At the r2SCAN level, Pt₅Co₂₄ in I-43m shows an E_form of -0.04 eV/atom.
At the r2SCAN level, VMn2C2 in Cmcm shows an E_form of -0.15 eV/atom.